Computed values

| crystal | symmetry | case | theory | result |
|---|---|---|---|---|
| La4Rh3Au | Pmm2 | (001) surface | r²SCAN | r²SCAN adsorption energy of H -0.86 eV; r2SCAN Ead(CO) -2.159 eV; difference in adsorption energy (H minus CO) at the r2SCAN level 1.30 eV |
| YTa2N4 | Cmcm, orthorhombic | (130) slab | r²SCAN | r²SCAN adsorption energy of H 0.10 eV; r2SCAN Ead(OH) -1.065 eV; difference in adsorption energy (H minus OH) at the r2SCAN level 1.16 eV |
| B2 MnNi | - | (110) slab | r²SCAN | r²SCAN adsorption energy of H -0.72 eV; r²SCAN adsorption energy of N -0.49 eV; difference in adsorption energies (H minus N) at the r²SCAN level -0.23 eV |
| Ba2Ir3O8 | C2/m, monoclinic | (100) slab | r²SCAN | r²SCAN adsorption energy of H -0.38 eV; r2SCAN Ead(CH3) 1.12 eV; difference in adsorption energy (H minus CH3) at the r2SCAN level -1.50 eV |
| HfZr2N | Cmc2_1, orthorhombic | (010) slab | r²SCAN | r²SCAN adsorption energy of H -1.205 eV |
| HfCoAs | P4/nmm | (001) surface, slab: large | r²SCAN | r²SCAN adsorption energy of H -0.33 eV; r2SCAN Ead(OH) -1.948 eV; difference in adsorption energy (H minus OH) at the r2SCAN level 1.62 eV |
| orthorhombic palladium monogermanide | - | (011) slab | r²SCAN | r²SCAN adsorption energy of H -0.164 eV; r2SCAN Ead(CO) -0.56 eV; difference in adsorption energy (H minus CO) at the r2SCAN level 0.39 eV |
| Pd20Hg3P6 | Fm-3m | (111) surface, slab: large | r²SCAN | r²SCAN adsorption energy of H -0.24 eV; r²SCAN adsorption energy of S -0.763 eV; difference in adsorption energies (H minus S) at the r²SCAN level 0.52 eV |
| Ta4MoAs4 | I4/m, tetragonal | (110) slab, slab: large | r²SCAN | r²SCAN adsorption energy of H -0.266 eV |
| ScTiO | P4/nmm, tetragonal | (001) slab | r²SCAN | r²SCAN adsorption energy of H -0.233 eV |
| Hf3NiC | Cmcm, orthorhombic | (130) slab, slab: large | r²SCAN | r²SCAN adsorption energy of H -1.229 eV |
| Fe9Co7 | Pm-3m, cubic | (110) slab | r²SCAN | r²SCAN adsorption energy of H -0.66 eV; r²SCAN adsorption energy of S -2.51 eV; difference in adsorption energies (H minus S) at the r²SCAN level 1.86 eV |
| Ba4Pd3 | I-43d | (211) surface | r²SCAN | r²SCAN adsorption energy of H -0.48 eV |
| ZrTa2B6 | P6/mmm, hexagonal | (11-21) slab | r²SCAN | r²SCAN adsorption energy of H -0.59 eV; r2SCAN Ead(OH) -1.038 eV; difference in adsorption energy (H minus OH) at the r2SCAN level 0.44 eV |
| ThW2Si2C | P4/mmm, tetragonal | (001) slab | r²SCAN | r²SCAN adsorption energy of H -0.41 eV; r²SCAN adsorption energy of S -2.76 eV; difference in adsorption energies (H minus S) at the r²SCAN level 2.35 eV |
| Pt2Cu | P-3m1 | (0001) surface, slab: large | r²SCAN | r²SCAN adsorption energy of H -0.38 eV; r2SCAN Ead(OOH) 4.302 eV; difference in adsorption energy (H minus OOH) at the r2SCAN level -4.69 eV |
| Nd2Ni2Rh | Cmce, orthorhombic | (001) slab, slab: large | r²SCAN | r²SCAN adsorption energy of H -0.935 eV |
| chromium diboride | R-3m, rhombohedral | (10-14) slab, slab: large | r²SCAN | r²SCAN adsorption energy of H -0.672 eV |
| CoNi6Cu | R-3m, rhombohedral | (0001) slab, slab: large | r²SCAN | r²SCAN adsorption energy of H -0.509 eV; r2SCAN Ead(CO) -1.77 eV; difference in adsorption energy (H minus CO) at the r2SCAN level 1.26 eV |
| copper cobalt sulfide | Fd-3m, cubic | (100) slab | r²SCAN | r²SCAN adsorption energy of H -0.36 eV |
| MgHf5N6 | C2/m, monoclinic | slab: large | r²SCAN | r²SCAN adsorption energy of H -0.69 eV |
| IrBiSb | P2_1/c, monoclinic | (100) slab | r²SCAN | r²SCAN adsorption energy of H -0.52 eV; r²SCAN adsorption energy of S -0.25 eV; difference in adsorption energies (H minus S) at the r²SCAN level -0.27 eV |
| Fe5Si2B | I4/mcm | (101) surface | r²SCAN | r²SCAN adsorption energy of H -0.63 eV; r²SCAN adsorption energy of S -2.05 eV; difference in adsorption energies (H minus S) at the r²SCAN level 1.42 eV |
| trinickel silicide | Pm-3m, cubic | (111) slab | r²SCAN | r²SCAN adsorption energy of H -1.00 eV; r2SCAN Ead(OH) -0.40 eV; difference in adsorption energy (H minus OH) at the r2SCAN level -0.61 eV |
| V3Pd5 | Pbam, orthorhombic | (201) slab | r²SCAN | r²SCAN adsorption energy of H -0.70 eV; r²SCAN adsorption energy of S -2.459 eV; difference in adsorption energies (H minus S) at the r²SCAN level 1.76 eV |
| TaWB2 | Amm2, orthorhombic | (111) slab | r²SCAN | r²SCAN adsorption energy of H -0.39 eV; r²SCAN adsorption energy of S -2.62 eV; difference in adsorption energies (H minus S) at the r²SCAN level 2.22 eV |
| LaNiIn4 | Cmcm, orthorhombic | (112) slab | r²SCAN | r²SCAN adsorption energy of H -0.59 eV; r²SCAN adsorption energy of S -1.91 eV; difference in adsorption energies (H minus S) at the r²SCAN level 1.32 eV |
| Ta11Ru4 | P42/mnm | (001) surface | r²SCAN | r²SCAN adsorption energy of H -1.256 eV |
| Mn2Fe21B6 | Fm-3m | (111) surface | r²SCAN | r²SCAN adsorption energy of H -0.719 eV |
| Hf4PdCu | Cmmm | (131) surface, slab: large | r²SCAN | r²SCAN adsorption energy of H -1.22 eV; r²SCAN adsorption energy of N -3.57 eV; difference in adsorption energies (H minus N) at the r²SCAN level 2.346 eV |
| hafnium lead carbide | P6_3/mmc, hexagonal | (0001) slab | r²SCAN | r²SCAN adsorption energy of H -1.58 eV |
| L11 NiCu | R-3m | (0001) surface | r²SCAN | r²SCAN adsorption energy of H -0.669 eV |